Simulation summary

r²SCAN+rVV10 gives a surface Ru atom (bonded to 2 H and 9 Ru, and to Br of the adsorbate; level with the adsorbate-free surface's top heavy atom; one of 3 alike) beside reacted Br2 (split into 2 × Br (on Ru)) on Ru(0001) surface with a monolayer of hydrogen adsorbed at fcc hollow sites (at a coverage of 0.99/nm²) (remark: other products may be lower) a smallest bonded Ru–H distance of 1.88 angstrom, a longest Ru-H bond distance of 1.89 angstrom, a shortest Ru–Ru bond length of 2.61 angstrom, a d_max(Ru–Ru) of 2.76 angstrom and a r(Ru_surf–Br_ads) of 2.57 angstrom.